Calculated properties

bixbyite indium sesquioxide [Ia-3], Al-N pair (Al_In–N_O), charge 0, spin 1/2, on the In site with 6 O at a mean 2.18 Å, about C1 symmetry, nucleus: In with 5 O at 2.11 to 2.22 Å and 1 N at 2.47 Å, 2.47 Å from the atom with the most spin
functional: hybrid DFT (HSE06)
remark: the isotropic part lacks core polarization
isotropic part of the ¹¹⁵In hyperfine interaction: -174 MHz
axial hyperfine parameter b for indium-115 (with A∥ = a + 2b): 17.9 MHz

4H-SiC [P63mc], Mg on Si's site next to interstitial F, 4H polytype, charge 0, spin 1/2, on the quasi-cubic site of Si, about Cs symmetry, nucleus: F with 1 C at 1.44 Å and 1 Mg at 1.79 Å, part of the defect, 2.38 Å from the atom with the most spin
functional: hybrid DFT (HSE06)
remark: in a test radical the isotropic part was over 25% off the all-electron value
¹⁹F hyperfine A-tensor eigenvalue with the smallest absolute value: 169 MHz
¹⁹F hyperfine A-tensor eigenvalue with the second-largest absolute value: 173 MHz
principal fluorine-19 hyperfine coupling of greatest magnitude: 257 MHz
core spin-polarization component of the ¹⁹F isotropic HFCC: -15.1 MHz

polar o-phase (Pca21) HfO2 (101) film with 8 layers of metal ions and vacuum on both sides, polar c axis, coverage of 3 HCl per 36 Å² on each face
functional: LDA on r2SCAN+rVV10 geometries
remark: not checked against measurements; includes the effect of the field from its faces' net charge; the bare film is only metastable; it may have no barrier to the lower form; only metastable
energy of adsorption on the initially bare film, per HCl (negative when energetically favoured): -1.776 eV

single manganese adatom on a bare GaAs(110) surface
functional: transition-state theory on HSE06//r2SCAN+rVV10 with r2SCAN+rVV10's prefactor
remark: the same calculation in r2SCAN+rVV10 missed its lab check on barriers
jump rate per path along the easiest diffusion direction at 25 °C: 200000 s⁻¹
jump rate per path along the easiest diffusion direction at 100 °C: 5.3e+06 s⁻¹
jump rate per path along the easiest diffusion direction at 250 °C: 2.2e+08 s⁻¹
jump rate per path along the easiest diffusion direction at 400 °C: 1.7e+09 s⁻¹

Langmuir–Hinshelwood step NH3* + F* → NH2* + HF* on the (0001) surface of Ru precovered with 11.8 F per nm², periodic surface cell of 1.02 square nanometres
functional: r2SCAN+rVV10//rev-vdW-DF2
remark: the same calculation in rev-vdW-DF2 missed its lab check on clean surfaces' barriers; an adsorbed state may be short-lived
activation barrier for the back reaction starting from separately adsorbed products: 1.25 eV

α-cristobalite SiO2(101) surface with 4.9 single silanol groups per nm², Ga atom (in C2H4Ga; bonded to 2 C, and to 2 O of the surface) of the adsorbed product of the step O-GaEt2* → O-Ga(CH2CH2)* + C2H6 (earlier: GaEt3 binds at O-H and loses Et as C2H6), at a coverage of 0.61/nm²
functional: HSE06 ΔSCF on r2SCAN+rVV10 geometries
remark: not checked against measurements; the product may have lower forms
ΔBE Ga 2p3/2 vs. isolated GaEt3 molecule (Ga bonded to 3 C): 0.44 eV

the gas-phase oxidative addition TaHCp2 + HBr → TaH2Cp2Br
functional: PBE0-D3(BJ)//ωB97X-D3(BJ)
remark: the same calculation in ωB97M-V missed its lab check on transition metals' reaction enthalpies; strong spin-orbit coupling is left out
heat of reaction ΔH at 298 K: -206.2 kJ/mol

Ga-Zn-O in the amorphous phase (Ga:Zn at. ratio 2:1), Zn atom (neighbours O at 1.85, 1.90 and 1.95 Å; nearest metal Ga at 2.85 Å; 2.48 Å from the defect) at an O vacancy (charge +2; the missing O was bonded to 2 Ga and 1 Zn; nearest metals Ga at 1.9 Å, Ga at 2.1 Å, Zn at 2.5 Å, Ga at 3.4 Å and Ga at 3.5 Å)
functional: HSE06 on r2SCAN geometries
remark: such values missed their lab check; a learned potential made the glass
QCC C_Q for Zn-67: 47.8 MHz
asymmetry parameter η of the electric field gradient tensor: 0.71

bare β-Si3N4(0001), C atom (bonded to H and 2 C; C-C 1.38 to 1.42 Å) of intact adsorbed HfCp(NMe2)3, coverage 0.67 per nm²
functional: HSE06 ΔSCF on r2SCAN+rVV10 geometries
remark: not checked against measurements; the surface is metastable, as it has a lower form; partly dissociated, with a bond stretched by over 18%; at best metastable, as a reacted form is lower; less sure, as electrons probably drifted into a level that the hole pulls down
C 1s XPS chemical shift vs. C bonded to H, 2 C and Hf in the free HfCp(NMe2)3 molecule: 0.52 eV

wurtzite AlN [P63mc], S on N's site next to Ti on Al's site, charge +1, spin 1/2, about Cs symmetry, nucleus: Al with 4 N at 1.86 to 1.94 Å, 2.76 Å from the atom with the most spin, mean of 2 alike
functional: DD-PBE0 on HSE06 geometries
remark: the sign means little, as η is near 1
aluminum-27 nuclear quadrupole coupling eQV_zz/h: -4.71 MHz

reaction Ir(C2H4)2(Cp)* → Ir(cyclo[CCHCHCHCH])(C2H4)2* + H* on Ir(111) precovered with 1.9 (Cp) per nm², periodic surface cell of 1.61 square nanometres
functional: rev-vdW-DF2
remark: the layer has a lower arrangement that the search missed; the barrier may be too high, as the path starts above the reactants' lowest state
C–H distance in the transition state, breaking bond: 1.44 angstrom
TS imaginary mode frequency with a frozen slab (absolute value): 600 cm⁻¹
net Bader charge of the adsorbate at the transition state: -0.03 e
ΔZPE‡ (forward): -0.16 eV

surface reaction Hf(NH2)F4(ads) → Hf(HF)(NH)F3(ads) on HfN(100) with Hf/N termination
functional: RPBE//rev-vdW-DF2
barrier height from the adsorbed reactant to the transition state: 2.49 eV

Lu-doped polar orthorhombic ZrO2 (Pca2₁) with Lu on 6.25% of cation sites and charge-compensating vacancies on 1.56% of O sites, Zr30Lu2O63 SQS (one configuration), (001) film strained biaxially by -2%, collective polarization reversal with role reversal of polar and spacer layers
functional: DFT (LDA)
remark: not checked against measurements
activation barrier for ferroelectric switching: 31.2 meV per formula unit
energy difference between the reversed and initial states at fixed dopant positions: 19.7 meV per formula unit
Psp (half the switching charge along c): 54.9 μC/cm²

Mo(CO)6 adsorbed on Mo/Si-terminated tetragonal MoSi2(110)
functional: rev-vdW-DF2
remark: this method missed its lab check
Ead (negative = bound): -1.15 eV
reaction energy to form it from solid molybdenum and gaseous CH4, H2O and H2: 10.28 eV

reaction 3 WOF4(g) + 3 CO(g) → W(s) + 2 WF6(g) + 3 CO2(g)
functional: r2SCAN+rVV10//rev-vdW-DF2
remark: this method missed its lab check, putting depositions too far uphill
reaction energy (electronic): -1.84 eV
ΔG_rxn (200 °C, each gas at 1 bar): -0.45 eV
ΔG_rxn (300 °C, each gas at 1 bar): -0.21 eV
ΔG_rxn (400 °C, each gas at 1 bar): 0.04 eV

Ag/Ag(110), single adatom
functional: r2SCAN+rVV10
remark: this method missed its lab check on metal adatoms
adsorption energy relative to the free atom (negative = bound): -2.900 eV

single Zn adatom on θ-TaN(0001) carrying a complete NH layer on the next N sites
functional: transition-state theory on r2SCAN+rVV10
remark: this method missed its lab check on barriers; the program warned about an electronic state; the slab's magnetism may be an artefact; an idealized termination; the prefactor is assumed, and may be tenfold off; only a scale, as the barrier is under 3 kT
jump rate per path along the easiest diffusion direction at 25 °C: 2.4e+12 s⁻¹
jump rate per path along the easiest diffusion direction at 100 °C: 3.7e+12 s⁻¹
jump rate per path along the easiest diffusion direction at 250 °C: 6.4e+12 s⁻¹
jump rate per path along the easiest diffusion direction at 400 °C: 9.3e+12 s⁻¹

bare TiN(100), one impact of a neutral 50 eV Ar atom, incident at 75° from the normal, on a line that passes 1.24 Å from N at the top and 1.97 Å from Ti 0.2 Å below the top, slab at 0 K, depths below the host's highest atom, negative above it
functional: r2SCAN molecular dynamics
remark: one trajectory, not a mean
kinetic energy of the target slab 153.2 fs into the simulation: 2.77 eV
kinetic energy of the target slab 194.8 fs into the simulation: 2.18 eV

SnSSe/SnS2 heterobilayer, SnSSe top layer (Se-Sn-S from below) offset by 7/12 of the cell's long diagonal from AbC CbA stacking, AbC AcB at 1/3, sites lettered bottom first, anions capitalized, common strained lattice
functional: r2SCAN+rVV10
remark: not checked against measurements
total energy relative to the AbC AcB stacking: 9.68 meV per unit cell
vertical separation between the closest atomic planes of neighboring layers: 3.206 angstrom
electrostatic potential difference (vacuum above minus vacuum below): -264.8 mV

amorphous InGaZnO_x (In/Ga/Zn molar ratio 2/1/1), 36 In atoms, pristine, quenched model 8
functional: DFT (r2SCAN)
remark: not checked against measurements; a learned potential made the glass
initial-state In 1s core-level shift (CLS) from the mean binding energy of all In sites, averaged over the 8 with 5 O nearest neighbours: 0.05 eV
initial-state In 1s core-level shift (CLS) from the mean binding energy of all In sites, averaged over the 25 with 6 O nearest neighbours: -0.01 eV

Zn_SnV_S defect pair in a free-standing 1T-SnS2 monolayer
functional: rev-vdW-DF2
q at EF = E_VBM + Eg/2: 0.00 e

magnesia [Fm-3m], Hg substitutional on Mg, M_tot = 2 μ_B at q = +2, M_tot = 1 μ_B at q = +1
functional: hybrid DFT (HSE06)
remark: such values missed their lab check
emission FWHM at 0 K for electron capture in charge state +2: 0.66 eV

SiO2 on (110) silicon, O atom (bonded to 1 B at 1.36 Å and 1 Si at 1.63 Å with an angle of 141°; bonded to the added B; 1.7 Å into the amorphous SiO2 from the interface) at a Si dangling bond (backed by two O and one Si) with B in place of the Si (charge 0; 1.0 Å into the amorphous SiO2 from the interface) in a stack
functional: PBEsol ΔSCF on HSE06 geometries
remark: atoms' shifts narrowly missed their lab check; one small model of the interface
core-level shift (CLS) of O 1s from its mean binding energy inside the pristine (defect-free) amorphous SiO2: -0.35 eV
initial-state component of the O 1s binding-energy shift, referenced to the average peak position inside the pristine a-SiO2: 0.33 eV
ΔBE(O 1s), final-state component, w.r.t. avg. BE inside defect-free a-SiO2: -0.68 eV

amorphous InGaZnO_x (In/Ga/Zn molar ratio 4/2/3), O atom (of a hydroxyl; neighbours In at 2.17 Å (which has 5 O), In at 2.32 Å (6 O), In at 2.34 Å (6 O); H at 0.974 Å; 0.97 Å from the defect) at interstitial H (charge +1; as a hydroxyl; nearest metals Zn at 2.4 Å, In at 2.4 Å, In at 2.7 Å, In at 2.8 Å and In at 3.0 Å)
functional: r2SCAN with half a core hole
remark: such values missed their lab check; a learned potential made the glass
E_onset(with defect) − E_onset(without defect) for the same atom's O K-edge absorption: 2.18 eV
change in oxygen K-edge X-ray absorption centroid energy from that of the same atom without the defect: 1.58 eV

IrAl [Pm-3m], He trapped at a vacancy of Ir
functional: DFT (r2SCAN)
remark: not checked against measurements; the real crystal is probably full of vacancies, unlike this ideal one
log₁₀ cv for 50% He trapping at 100 °C (cv in vacancies per host atom): -58.1
log₁₀ cv for 50% He trapping at 400 °C (cv in vacancies per host atom): -32.0
log₁₀ cv for 50% He trapping at 800 °C (cv in vacancies per host atom): -19.9

clean hexagonal La2O3(0001), ordered monolayer of the thiol C12H26S (R-SH → RS* + H*, R = dodecyl, H* on a surface anion), Γ = 2.99 molecules nm⁻², 2/cell
functional: r2SCAN+rVV10 on rev-vdW-DF2 geometries
remark: not checked against measurements; includes a rearrangement of the surface
average reaction energy per adsorbate (uncoated surface and gas as reference, negative = favourable): -2.14 eV

Mg,Nb-codoped polar orthorhombic HfO2 (Pca2₁) with 6.25% Mg and 12.5% Nb on the cation sites, zero stress, single Hf26Nb4Mg2O64 SQS, single domain, axis 1 ∥ long axis, axis 3 ∥ P (fluorite reference)
functional: hybrid DFT (HSE06)
remark: not checked against measurements
elastic stiffness coefficient c44 (Voigt notation): 90 GPa
elastic stiffness coefficient c55 (Voigt notation): 76 GPa
elastic stiffness coefficient c66 (Voigt notation): 121 GPa

m-zirconium oxide, F-Ti pair (F_O–Ti_Zr), most stable configuration of each charge state
functional: hybrid DFT (HSE06)
remark: not checked against measurements
relaxation volume in charge state 0: -3.2 Å³

bare WC(0001), ending in W, ordered monolayer of the amine C18H39N (R-NH2 → RNH2*, R = octadecyl), Γ = 4.55 molecules nm⁻², 1/cell
functional: optB88-vdW on rev-vdW-DF2 geometries
remark: not checked against measurements
average reaction energy per adsorbate (uncoated surface and gas as reference, negative = favourable): -3.18 eV

In-Zn-O in the amorphous phase (In:Zn at. ratio 2:1), In atom (bonded to 6 O; 3.69 Å from the defect) at an O vacancy with one H 3.1 Å away (charge -1; as H on metal; the missing O was bonded to 3 In; the metals nearest to the vacant site are In at 1.5 Å, In at 2.1 Å, In at 2.4 Å, Zn at 2.4 Å and In at 3.6 Å)
functional: LAK on r2SCAN geometries
remark: such values missed their lab check, which had only other elements; a learned potential made the glass; it may ionize in a larger cell; metals trap two of the electrons, and in HSE06 such forms are almost never as stable as charge +1; includes a lasting rearrangement of the glass
¹¹⁵In NQCC (C_Q): 196 MHz

zinc-blende GaP [F-43m], N on P's site next to a vacancy of P, charge -1, atom: Ga with 1 N at 2.08 Å, 2 P at 2.44 to 2.60 Å and 1 Ga at 2.84 Å, 2.1 Å from the defect
functional: DFT (r2SCAN)
ground-state partial charge on gallium from Bader analysis: 0.69 e
shift in the QTAIM atomic charge of Ga from its value in the defect-free crystal: -0.11 e

gaseous WO2(OH)2, name: dihydroxodioxotungsten
functional: binary-encounter-Bethe (BEB) theory on G0W0 levels//ωB97X-D3(BJ)
remark: not checked against measurements
total electron-impact ionization cross section Q_ion(100 eV): 11.3 Å²
total electron-impact ionization cross section Q_ion(200 eV): 9.75 Å²
total electron-impact ionization cross section Q_ion(500 eV): 6.12 Å²
total electron-impact ionization cross section Q_ion(1000 eV): 3.81 Å²